compound & symmetry & case & functional & remark & result \\
\hline
Hf2TiSe3Te3 & Cm & 2D form, 1 layer & MACE-MPA-0 (machine-learned potential) & doubtful: it includes the strain energy of another functional's geometry & enthalpy of formation -1.04 eV atom⁻¹ \\
W3MoSe4Te4 & Pm & neutral Te vacancy (site 2 of 4), 24-atom cell & PBEsol0 & doubtful & total magnetization of the cell 0.500 μ_B; largest local spin magnetic moment μ_spin 0.134 μ_B \\